formula; functional; result
Si(111) terminated with 2/3 CH3 and 1/3 Br under −3% strain; our DFT code (LDA); grafting energy -0.143 eV per site
germanium (111) surface strained by +1% with hydrogen on two-thirds of its sites and fluorine on the rest; VASP (PBE); "grafting energy -0.125 eV per site; ionisation potential 5.28 eV; electron affinity 5.28 eV"
I on strained Si(111) (ε = +1%); DFT-PBEsol; grafting energy -0.539 eV per site
(2/3 CN + 1/3 H)/3C-SiC(111) (C face, ε = +0.8%); DFT-PBEsol; grafting energy 0.345 eV per site